Computed values

r2SCAN molecular dynamics gives one impact of a neutral 50 eV Ar atom on bare Al(100) (incident along the normal, aimed at a point 0.1 Å from the highest Al atom, on a line that passes 0.10 Å from Al at the top and 1.90 Å from Al 2.1 Å below the top, slab at 0 K) (remark: one trajectory, not a mean) a minimum projectile–Al separation during the impact of 1.34 Å and a max. recoil KE of any Al slab atom of 40.87 eV.